First-principles data

We ran r²SCAN+rVV10 on a film of TiO2(100) [P42/mnm] on rhombohedral LiCoO2(0001) and found that its work of separation W_sep is 0.68 J/m^2, its minimum distance across the interface d_min is 1.92 Å and its interfacial dipole shift is 3.00 eV.